First-principles data

At the HSE06 level, Cd$_{4}$HgTe$_{6}$Zn [R3, no. 146] shows a computed maximum bandgap in the neighbourhood of the Fermi energy of 1.270 eV and a computed energy gap between occupied and unoccupied states of 1.270 eV.